Within PBE+D3(BJ), H_i^0 in Mo2Se8TaW [P-6m2] (36-site supercell, all Δμ = 0 relative to the elemental phases) is found to have an E_f of 0.84 eV.